Simulation summary

Ga2TeSe (P-6m2), +2.4% biaxial strain in the (0001) plane, other dimensions held; PBE+D3(BJ); lowest optical phonon at the zone centre (negative if imaginary): 17.41 cm⁻¹
GaAlB2N4 (Cm); r²SCAN; electron effective mass: 0.62 electron masses
CuAl (Pm-3m); GGA-PBE; density of states within about 0.2 eV of the Fermi level: 0.349 states/eV per atom; elastic constant C11: 103.8 GPa; elastic constant C12: 120.6 GPa; elastic constant C44: 42.79 GPa
perovskite TlMnF3, +2.25% uniaxial strain along [001]; TPSS; electron effective mass: 0.48 electron masses